Simulation summary

Q: What does r2SCAN meta-GGA give for GeV2S4 in No. 12?
A: The elastic shear modulus is 44.2 GPa, the Young's modulus is 107 GPa, the lateral contraction ratio ν is 0.21, the ρ is 3.93 g/cm³, the modulus of hydrostatic compression is 60.0 GPa and the universal elastic anisotropy index is 0.11.